{"formula": "Co4NiAl5", "sg": "P4/m", "case": "-3.6% biaxial strain in the (001) plane", "xc": "PW91", "density of states N(E) averaged over approximately EF ± 0.2 eV [states/eV per atom]": 0.514, "maximum site-projected spin moment [μ_B]": 0.000}